Compound & Symmetry & Case & Theory & Result \\
\hline
Ta-Au-Cu compound TaAuCu & P-6m2 & - & r²SCAN & formation enthalpy -0.03 eV/atom \\
K5AuI2Br2 & Cm & - & GGA-PBEsol & static k value 5.8 \\
AgBS2 & I-42d & - & r²SCAN & volume per atom 16.1 Å³/atom \\
Ga4AlN4As & R3m & - & r²SCAN & volume per atom 13.1 Å³/atom \\
MgTeO4 & I-4 & - & GGA-PBEsol & CBM effective mass 0.77 m0 \\
ordered Sn0.4Si0.6 & Imm2 & - & r²SCAN & min. optical phonon freq. at Γ (imag. as negative) 42.98 cm⁻¹ \\
GeSSe & Pmn2_1 & - & rVV10 & volume per atom 22.0 Å³/atom \\
stannite copper manganese tin selenide & - & biaxially strained by -1% in the (001) plane & r2SCAN+rVV10 & N(E) within ~0.2 eV of E_F 0.046 states/eV per atom; spin polarisation of the electronic states near the Fermi level 58.71 %; largest local magnetic moment (spin contribution) 4.385 μ_B \\
GeSiC2 & P-6m2 & - & PET-OMAD-S+D3(BJ) (machine-learned potential) & volume per atom 14.1 Å³/atom \\
ordered Mg0.5Zn0.5La & P4/mmm & - & GGA-PBEsol & a 3.774 Å; lattice constant c 7.680 Å; D_calc 5.579 g/cm^3; average nearest-neighbor distance 3.235 Å \\
CuO (copper(II) oxide) & P4_2/mmc & -2.4% axial strain in the [001] direction & SCAN & N(E) within ~0.2 eV of E_F 0.518 states/eV per atom; Fermi velocity averaged over the Fermi surface 3.178 10⁵ m/s \\
GaAl5P5As & Cm & -2% biaxial strain in the (001) plane & r²SCAN & volume per atom 20.3 Å³/atom \\